First-principles data

[GFN1-xTB (tight binding)] 2H-Si0.5Ge0.5: average volume per atom = 23.2 Å^3/atom
[PET-OMat-S (machine-learned potential)] ordered In0.75Al0.25Sb [Amm2]: relative energy vs. I-42m ordering = 7.198 meV atom⁻¹
[r2SCANh] FrCrS2 [R-3m], up-up-down-down antiferromagnetic order: calculated bandgap energy = 2.19 eV
[TASK] Ga4In3P5As2 [R3m], +3% (0001) biaxial strain: calculated bandgap energy = 0.99 eV
[GGA-PBEsol] Ca4Zr3O10 [I4/mmm], pressurized to 2 GPa: electron effective mass = 0.52 mₑ
[GGA-PBEsol] Sc5AuAg4 [P4/mmm]: formation energy from the elements = -0.41 eV/atom
[GGA-PBEsol] Hf5Ir4Co [P4/mmm] (remark: not the ground state): magnetic moment = 0.15 μ_B/atom
[GGA-PBEsol] InBAsSb [P4/mmm] (remark: without LO-TO splitting): highest Γ-point phonon frequency = 224 cm-1
[r2SCAN meta-GGA] TiMoCo [Imm2], on the lattice of WMoCo: bulk modulus = 195 GPa
[r2SCAN meta-GGA] LuScTa2O8 [P2], +0.75% (100) biaxial strain: calculated direct gap Eg,dir = 4.580 eV
[SevenNet-l3i5 (machine-learned potential)] Pb4Zn2S3Se3 [C2/m]: average volume per atom = 25.5 Å^3/atom
[HSE06 hybrid DFT] Rb2ZnSnTe4 [I-42m], -1% [001] uniaxial strain: strain averaged over the two transverse directions = 0.166 %